DFT results

[LDA] ZrSn₂S₆ (C2/m), ultrathin sheet, 2-layer slab: effective mass of electrons = 0.81 m_e
[PBE0] MgO (Fm-3m), neutral missing O atom, supercell size: 32 atoms: theoretical largest spacing between adjacent energy levels near the Fermi level = 5.077 eV, theoretical energy gap between occupied and unoccupied states = 5.077 eV [lab value: undoped MgO (rocksalt, Fm-3m): band gap = 7.77 eV (300 K)]
[PBEsol] (1 1 0) diamond cubic Si surface (Fd-3m), H-capped slab of thickness 5.8 Å: IP = 4.83 eV
[r²SCANh] BaCaTi₂O₆ (P4mm): theoretical energy gap = 3.02 eV
[revPBE+D3(BJ)] (10-10) WZ InP surface, 3.6 Å thick film (remark: doubtful: it includes the strain energy of another functional's geometry): surface energy σ = 0.70 J/m² [lab value: InP (F-43m): surface energy = 0.86 J/m² ((110) face, fracture surface energy)]
[rVV10] AlN (Fm-3m), (001) surface, 10.1 Å film: surface energy σ = 1.55 J/m²
[PET-MAD-S 1.6 (machine-learned potential)] RePtS₂Te₂ (Imm2) (remark: without LO-TO splitting): highest-frequency Γ mode without LO–TO splitting = 413 cm-1
[PBEsol] TaMoN2 (P-3m1), neutral C interstitial, 36-atom cell, from the pure elements: formation energy E_f = 6.17 eV
[LDA] (11-20) ordered Cd₀.₅Hg₀.₅Se surface (P3m1), 8.7 Å thick film: IP = 5.81 eV
[PBE] tetrataenite (NiFe), (1 1 0) surface plane, 5.3 Å thick film: maximum spin magnetic moment on a single atom = 2.971 μ_B
[PBE] Cd₄Zn₂SSe₅ (P1): V/N = 27.0 A^3/atom
[PBE] (11-20) ordered Cd₀.₅Zn₀.₅Se surface (R3m), 12.6 Å thick film: surface energy σ = 0.24 J/m²
[PBE] Ga₂O₃ (R-3): maximum zone-centre vibrational frequency of the computational cell = 635.0 cm-1
[PBEsol] (1 0 0) KCuS₂ surface (Cmcm), 10.8 Å thick film: average distance from each atom to its closest neighbor = 2.408 Å, film thickness measured between the outermost atomic centers = 8.056 Å, minimum atomic pair distance r_min = 2.177 Å
[LDA] Sn₃ZnO₄ (Pmm2) (remark: doubtful: it includes the strain energy of another functional's geometry): formation enthalpy = -1.31 eV per atom
[PBE] (11-20) CdS surface (P6₃/mmc), 7.6 Å thick film: surface energy σ = 0.19 J/m²